{"formula": "Ti3VIr2", "sg": "Pmmm", "case": "193Ir Mössbauer spectrum", "xc": "DFT (r2SCAN)", "δIS (Ir, rel. to Ir metal) [mm/s]": 1.45}
{"formula": "In2ZnRh2Mg5", "sg": "P4/mbm, tetragonal", "xc": "DFT (r2SCAN)", "nearest-neighbour Mg–Rh distance [Å]": 2.63, "nearest-neighbour Rh–In distance [Å]": 2.82, "nearest-neighbour Mg–Zn distance [Å]": 2.94}